Simulation summary

- MgGa2H2F6 (P-3m1): r2SCAN+rVV10 volume per atom 14 Å3/atom